{"compound": "Pd16Te15Cl", "space_group": "P-6m2", "method": "r²SCAN", "DOS near EF (about ±0.4 eV) [states/eV per atom]": 0.513}
{"compound": "ScSbTe3(010) surface", "space_group": "Pnma", "system": "8.4 Å film", "method": "HSE", "conduction band minimum below the vacuum level [eV]": 4.01}
{"compound": "Li2MnI5", "space_group": "Cm", "system": "neutral point defect V_Li, 32-atom cell", "method": "HSEsol", "computed width of the largest electronic gap close to EF [eV]": 1.803, "total spin magnetic moment of the cell [μB]": 17, "largest on-site spin moment [μB]": 4.166}
{"compound": "InAl2P2Sb(100) surface", "space_group": "I-4m2", "system": "6.2 Å film", "method": "PET-OMAD-S (machine-learned potential)", "E_surf [J/m²]": 0.75}